{"compound": "Co2GaGe2", "space_group": "P-3m1", "method": "r2SCAN", "average formation energy E_f for a vacancy set [eV]": 0.64}
{"compound": "YB12", "space_group": "Fm-3m", "system": "(331) surface", "method": "r2SCAN", "surface energy per unit area [J m-2]": 2.80}
{"compound": "Fe6SnSi", "space_group": "P4/mmm", "method": "r2SCAN", "magnetization M [μB/atom]": 1.89}
{"compound": "Bi2TeO6", "space_group": "Cmce", "method": "r2SCAN", "atomic volume [Å3/atom]": 13.4}
{"compound": "2H-MoSe2", "space_group": "P63/mmc", "method": "r2SCAN+rVV10", "barrier height for layer gliding [meV/Å²]": 2.75, "sliding barrier ΔE_slide (larger value if there are two inequivalent gaps) [meV/Å²]": 2.75}
{"compound": "(111) KNaGdNbO5 surface", "space_group": "P4/nmm", "method": "the study of adsorption in HSE06 (starting from r2SCAN's structures)", "OH adsorption energy (HSE06) [eV]": 1.18}
{"compound": "Mg2WPt9", "space_group": "P4/mmm", "method": "r2SCAN", "bulk modulus [GPa]": 230}
{"compound": "Sn11RuO24", "space_group": "Pmmm", "method": "HSEsol", "magnetization M [μB/atom]": 0.00}